Computed values

compound & symmetry & system & theory & remark & principal ¹⁸¹Ta hyperfine value (smallest in size) [MHz] & principal ¹⁸¹Ta hyperfine value (middle in size) [MHz] & principal ¹⁸¹Ta hyperfine value (largest in size) [MHz] \\
\hline
monoclinic HfO2 & P2_1/c, No. 14 & Ta_Hf–Mg_Hf, charge -2, spin 1/2, about C1 symmetry, nucleus: Ta with 7 O at 1.98 to 2.25 Å, part of the defect and with the most spin & HSE06 hybrid DFT & transition-metal guests' couplings missed their lab check; much of the isotropic part may be the PAW potential's error; the PAW potential made test molecules' isotropic parts too large; the orbital term is left out, and may be large; the isotropic part lacks core polarization; in a test radical the isotropic part was over 25% off the all-electron value & -325 & -430 & -586 \\